- scandium monogermanide (space group I4$_{1}$/amd): r2SCAN heat of formation -0.89 eV per atom